First-principles data

Crystal  Space group  Case  Theory  Remark  Substitution energy E_sub [eV]
Ca₂O₄Sn  Pbam, orthorhombic  Cd(Sn), 1 in 4  GGA-PBEsol  doubtful  5.12
Nb₂Pd  P4/nmm, tetragonal  Li(Pd), 1 in 8  r²SCAN+D3(BJ)-ATM  -  1.04
KBrF4  I4/mcm  Na substituting for K, 1 in 4  r²SCAN+D4  -  0.52
Al₂As₄Ba₂Ca  P1̄, triclinic  Sn(Al), 1 in 8  GGA-PBEsol  doubtful  1.19
ordered W₀.₅Mo₀.₅STe  R3m, rhombohedral  Br(S) (next to 3 Mo), 1 in 8  rVV10  -  0.92
Rh₂RuTa  P4/mmm, tetragonal  Ir(Ru), 1 in 8  mBEEF  doubtful: it includes the strain energy of another functional's geometry  -0.70
Sr4YSe5  I4/m  S substituting for Se (next to 4 Sr and 2 Y), 1 in 15  MS-PBEl  doubtful: it includes the strain energy of another functional's geometry  -0.13
AlCNb₂ MAX phase  P6₃/mmc, hexagonal  Ge(Nb), 1 in 16  GGA-PBEsol  -  4.07
Cu2SnTe3  Cm  Se substituting for Sn, 1 in 5  GGA-PBEsol  -  1.14
AlInN₆Sc₄  P2/m, monoclinic  Pb(Al), 1 in 4  GGA-PBEsol  -  5.28
Ca₆Ge₂O  P2₁/c, monoclinic  S(O), 1 in 4  mBEEF  doubtful: it includes the strain energy of another functional's geometry  2.27
Ag6ZnGa  P4/mmm  Ge substituting for Ga, 1 in 4  PBEsol+D3(BJ)  doubtful: it includes the strain energy of another functional's geometry  0.50